Hg7Se5Te2 (space group R3m, No. 160)
functional: DFT (PBEsol)
formation energy: -0.18 eV/atom

BiSbSe6Y2 (space group Pm, No. 6), at the lattice parameters of Y2BiSbS6
functional: HSE06 hybrid DFT
calculated minimum direct band gap: 1.248 eV